| compound | case | theory | remark | adsorption energy of the intact molecule, negative when bound [eV] |
|---|---|---|---|---|
| bare (100) face of TiN | MoCl5 adsorbed on a full inhibitor layer of 2,2,6,6-tetramethyl-3,5-heptanedione (enol) (bound by Hthd → C11H19O2* + ½ H2; 1.7 per nm²), less one molecule per cell,, 1.78 nm² supercell | optB88-vdW//r2SCAN+rVV10 | not checked against measurements; its electronic state is in doubt | -6.12 |
| aminated m-HfO2(001) slab carrying bridge-bonded NH2 (3.8 nm⁻²) and bridge-bonded OH (3.8 nm⁻²) | HfCl4 adsorbed on a full inhibitor layer of butanethiol (bound by BuSH + NH2* → C4H9S* + NH3; 3.8 per nm²), less one molecule per cell,, 1.06 nm² supercell | optB88-vdW//r2SCAN+rVV10 | not checked against measurements; the slab has a lower form | -2.00 |
| clean W(110) | AlCl3 adsorbed on a full inhibitor layer of aniline (bound by aniline → C6H6N* + ½ H2; 2.7 per nm²), 1.48 nm² supercell | optB88-vdW//r2SCAN+rVV10 | not checked against measurements | -1.74 |